| formula | symmetry | case | theory | remark | result |
|---|---|---|---|---|---|
| MgVCo<sub>2</sub> | P4/mmm, No. 123 | neutral Vac<sub>Mg</sub>, 32-atom cell | r2SCAN+rVV10 | doubtful | density of states within about 0.4 eV of the Fermi level 0.609 states/eV per atom; spin polarisation near the Fermi level 15.04 %; net spin moment of the cell 10.18 μB; largest spin moment on one atom 1.117 μB |
| In2Al3Sb5 | I-4m2 | neutral Al-on-Sb antisite (site 1 of 3), 30-atom cell, from the pure elements | DFT-HSE06 | doubtful: it includes the strain energy of another functional's geometry | formation energy 3.1 eV |
| MgZn<sub>7</sub>S<sub>7</sub>Te | P1, No. 1 | neutral V<sub>S</sub> (site 3 of 7), 32-atom cell, from the pure elements | DFT (LDA) | doubtful: it includes the strain energy of another functional's geometry | formation energy 4.3 eV |
| WRhNi<sub>6</sub> | I4/mmm, No. 139 | - | DFT-PBEsol | - | formation energy 0.0 eV/atom |
| ScBiSb<sub>2</sub>Se<sub>6</sub> | - | neutral V<sub>Se</sub> (site 6 of 6) in a sheet, 20-atom cell, from the pure elements | r2SCAN+rVV10 | doubtful: it includes the strain energy of another functional's geometry | formation energy 1.8 eV |
| TiSn4S8Se2 | C2/m | sheet, 2 layers | DFT (LDA) | doubtful: the gap is so narrow that the bands may be crossed or inverted | theoretical smallest direct gap 0.581 eV |
| TaNbWCo<sub>9</sub> | Amm2, No. 38 | neutral Ta<sub>Co</sub> (next to 8 Co, 2 Nb, 1 Ta and 1 W), 24-atom cell | DFT-PBEsol | - | density of states within about 0.4 eV of the Fermi level 0.898 states/eV per atom |
| KCNSe | P2<sub>1</sub>/c, No. 14 | Cs<sub>K</sub>, 1 in 8 | PET-OMAD-S (machine-learned potential) | - | substitution energy -0.1 eV |
| Ta<sub>2</sub>MnSe<sub>4</sub> | P-1, No. 2 | neutral V<sub>Se</sub> (4-fold site), 28-atom cell | DFT-HSE06 | - | net spin moment of the cell 0.039 μB; largest spin moment on one atom 4.401 μB |
| ScVFe<sub>2</sub> | P4/mmm, No. 123 | - | DFT-r2SCAN | - | volume 13 Å³/atom |
| SnPtS2Te2 | Imm2 | (010) surface, 7.8 Å film | DFT-HSE06 | - | ionization energy 5.5 eV |
| Nb<sub>4</sub>Pt | Fmmm, No. 69 | neutral Pt<sub>Nb</sub> (next to 10 Nb and 4 Pt), 35-atom cell, Nb-rich | DFT-PBEsol | - | formation energy 0.5 eV |